Simulation summary

Q: What does r2SCAN+U shifted to the HSE06 gap give for triclinic Li2VP2O7 [P-1]?
A: The refractive index at 589 nm (at 30° from b) is 1.64, the refractive index at 589 nm (at 16° from a) is 1.65 and the refractive index at 589 nm (at 55° from c) is 1.65.

Q: What does r2SCAN shifted to the HSE06 gap give for Ba2MgTe3O12 [R-3m]?
A: The refractive index at 589 nm (across c) is 1.86 and the refractive index at 589 nm (along c) is 1.92.